DFT results

Ca₂InGaO₅ (#36) by r2SCAN meta-GGA → ε_inf 3.73, ε0 − ε∞ 7.76, refractive index n 1.93, linear birefringence 0.041, sub-bandgap reflectance 0.101, optical polarizability 13.2 Å³ per formula unit
Pb2AuI7 (P-1) by HSE06 + spin-orbit coupling → intrinsic thermopower at 600 K -408 μV K⁻¹, intrinsic thermopower at 900 K -299 μV K⁻¹
CuGa₃As₂Se₂ (#115) by r2SCAN meta-GGA → Cu root mean square displacement (1D RMSD) at 0 K 0.053 Å, Ga root mean square displacement (1D RMSD) at 0 K 0.043 Å, As root mean square displacement (1D RMSD) at 0 K 0.040 Å, Se root mean square displacement (1D RMSD) at 0 K 0.041 Å
K₂Mg(H₂P₂O₇)₂·2H₂O (#2) by r2SCAN meta-GGA → ΔE_hull 0.0 meV per atom, E_coh per atom 4.60 eV per atom, D_calc 2.28 g cm⁻³ [experiment: KMg0.5(H2P2O7)(H2O) (alloy, triclinic, P-1): density 2.257 g/cm³ (X-ray density)]
CaSnF₆ (#148), T/K = 300 by r2SCAN meta-GGA → κ_lat 1.3 W m-1 K-1, kL (no isotope scattering) 1.3 W m-1 K-1, lattice thermal conductivity κL for 100 nm grains 1.2 W m-1 K-1, lattice thermal diffusivity 0.65 mm²/s, isochoric volumetric heat capacity 2.04 MJ/(m³ K), anharmonic phonon linewidth as a percentage of phonon frequency (weighted by heat capacity) 7.5
CaTi₂O₅ (#59) by r2SCAN meta-GGA → ΔE_hull 24 meV per atom, E_coh per atom 6.59 eV per atom, D_calc 3.49 g cm⁻³
CoRhAsO₆ (#163), T/K = 300 by r2SCAN+U → median MFP of heat-carrying phonons 53 nm, median heat-carrier speed 3.5 km s⁻¹, thermal-conductivity-weighted median phonon lifetime 14 ps
HgBeTe2 (Pna21), at 300 K by r2SCAN+rVV10 → κ_lat 1.5 W m-1 K-1, kL (no isotope scattering) 1.5 W m-1 K-1, lattice thermal conductivity κL for 100 nm grains 0.75 W m-1 K-1, lattice thermal diffusivity 1.1 mm²/s, isochoric volumetric heat capacity 1.36 MJ/(m³ K), anharmonic phonon linewidth as a percentage of phonon frequency (weighted by heat capacity) 2.2
TaRh₃Al₂ (#123) by PBEsol + spin-orbit coupling → electrical resistivity at 300 K 8.7 μΩ-cm
TiPtSi (#62), hole transport by r2SCAN + spin-orbit coupling (remark: The undoped crystal's own electrons and holes change the coefficient by 10 μV/K or more up to 10²¹ per cm³ at 300 K, up to 10²¹ at 600 K and up to 10²¹ at 900 K, and the second set's often at heavier doping and lower temperature too. Those values hang on the overlap, and on giving electrons and holes the same relaxation time. HSE06 gives these bands no gap) → 600 K Seebeck coefficient when doped to 1e+18 carriers per cubic centimeter 14 μV K⁻¹, 600 K Seebeck coefficient when doped to 1e+19 carriers per cubic centimeter 14 μV K⁻¹, 600 K Seebeck coefficient when doped to 1e+20 carriers per cubic centimeter 22 μV K⁻¹, 600 K Seebeck coefficient when doped to 1e+21 carriers per cubic centimeter 56 μV K⁻¹
InV₂O₆ (#2), T/K = 600 by r2SCAN+U → lattice contribution to the thermal conductivity along a within one grain of size 100 nm 2.4 W m-1 K-1, grain-interior phonon thermal conductivity parallel to b at 100 nm grain size 2.0 W m-1 K-1, lattice contribution to the thermal conductivity along c within one grain of size 100 nm 3.1 W m-1 K-1
InAl₂N₃ (#36), n-type carriers by HSE06 + spin-orbit coupling → 600 K Seebeck coefficient when doped to 1e+18 carriers per cubic centimeter -421 μV K⁻¹, 600 K Seebeck coefficient when doped to 1e+19 carriers per cubic centimeter -229 μV K⁻¹, 600 K Seebeck coefficient when doped to 1e+20 carriers per cubic centimeter -80 μV K⁻¹